Simulation summary

amorphous indium gallium oxide with an atomic In:Ga ratio of 1:5, Ga atom (bonded to 5 O at 1.90 to 2.02 Å), no defects, quench #5 | HSE06 on r2SCAN geometries (remark: such values missed their lab check; a learned potential made the glass) | gallium-71 quadrupolar coupling C_Q: 14.8 MHz
alpha-Al2O3 (space group R-3c), C on Al's site next to Ca on Al's site, charge +1, spin 1/2, about C1 symmetry, nucleus: O with 2 Al at 1.80 to 1.83 Å and 1 Ca at 2.08 Å, with the most spin | r2SCAN on HSE06 geometries (remark: a lower, rearranged state exists; in a test radical the isotropic part was over 25% off the all-electron value) | isotropic hyperfine parameter a for ¹⁷O: -107 MHz | ¹⁷O anisotropic hfi parameter (A∥ − a)/2: -97.9 MHz
diamond (C), complex formed by hydrogen at an interstitial site and sulfur on a lattice site, charge -1, Cs symmetry, local vibrational mode: the 3rd highest of 3, a bend or wag of H across its bond to S | HSE06 at r2SCAN's lattice | harmonic vibrational frequency: 1740 1/cm
Cd1 Te1, tellurium self-interstitial, charge state +2 | r2SCAN (remark: such values missed their lab check, which had only other elements; metastable, as the same atoms form a lower defect) | initial-state Te 3d BE shift vs. pristine bulk (one atom, 0.0 Å from defect center): 1.67 eV | initial-state Te 3d BE shift vs. pristine bulk (one atom, 2.8 Å from defect center): 1.01 eV | average change in tellurium 3d binding energy from its perfect-crystal value for 2 atoms 3.0 Å from the defect center (initial-state approximation): 1.08 eV | initial-state Cd 3d BE shift vs. pristine bulk (one atom, 3.1 Å from defect center): 0.83 eV | initial-state Cd 3d BE shift vs. pristine bulk (one atom, 3.2 Å from defect center): 0.97 eV | initial-state Cd 3d BE shift vs. pristine bulk (one atom, 3.3 Å from defect center): 0.80 eV